formula	space group	system	method	remark	surface energy per unit area [J/m²]
(10$\bar{1}$1) rhombohedral Pd$_{2}$Ni$_{2}$Zn$_{3}$ surface	R$\bar{3}$m, rhombohedral	d$_{slab}$ = 3.5 Å	TM	doubtful: it includes the strain energy of another functional's geometry	2.04
(10$\bar{1}$0) trigonal Pt$_{3}$Bi$_{4}$Te$_{2}$ surface	P31m, trigonal	d$_{slab}$ = 12.2 Å	PET-OMat-S (machine-learned potential)	-	0.49
(1 0 1) tetragonal NiAlNO surface	P4/nmm, tetragonal	d$_{slab}$ = 12.5 Å	r2SCAN	-	0.77
NaLiTe	Pnma	(100) surface, 11.4 Å film	LDA	doubtful: it includes the strain energy of another functional's geometry	0.61
(11$\bar{2}$0) rhombohedral NaYTl$_{2}$Cl$_{6}$ surface	R$\bar{3}$, rhombohedral	d$_{slab}$ = 15.0 Å	r²SCAN+SOC	doubtful: it includes the strain energy of another functional's geometry	0.28
Sn3Se4	C2/m	(110) surface, 7.6 Å film	PBEsol	-	0.35
(1 0 0) tetragonal Ta$_{7}$Nb surface	I4/mmm, tetragonal	d$_{slab}$ = 9.3 Å	HSE06	doubtful: it includes the strain energy of another functional's geometry	2.55
(1 0 0) tetragonal BaPd$_{2}$InAl surface	P4/nmm, tetragonal	d$_{slab}$ = 6.8 Å	WC	doubtful: it includes the strain energy of another functional's geometry	0.92
(0 1 0) orthorhombic NbSi$_{2}$C$_{3}$ surface	Imm2, orthorhombic	d$_{slab}$ = 9.7 Å	HSEsol	doubtful: it includes the strain energy of another functional's geometry	1.88
(11$\bar{2}$0) trigonal La$_{3}$ZnIn$_{2}$ surface	P$\bar{3}$m1, trigonal	d$_{slab}$ = 8.1 Å	PET-MAD-S 1.6 (machine-learned potential)	-	0.84
Pb3Sn3SeTe5	P2/m	(110) surface, 11.6 Å film	mBEEF	doubtful: it includes the strain energy of another functional's geometry	0.27
(0 0 1) orthorhombic Co$_{3}$Si surface	Cmcm, orthorhombic	d$_{slab}$ = 10.9 Å	HSE06	doubtful: it includes the strain energy of another functional's geometry	0.94